W3MoO12 in P4, #75 (-2% uniaxial strain along [001]) was studied in PBE0@PBE, where its calculated smallest direct gap equals 2.910 eV.